Computed values

Formula; Space group; Case; Functional; Remark; Result
orthorhombic MoSi6W2; C222; neutral W-on-Mo antisite defect, 36-atom cell, from the pure elements; DFT (PBE); doubtful: it includes the strain energy of another functional's geometry; E_f 0.63 eV
rhombohedral Ge2PbSi; R3m; (11-20) slab, 4.2 Å film; DFT (PBE); -; "nearest-neighbor distance averaged over all atoms 2.497 Å; height difference between the highest and lowest nuclei in the film 3.114 Å; minimum distance between any two atoms 2.394 Å"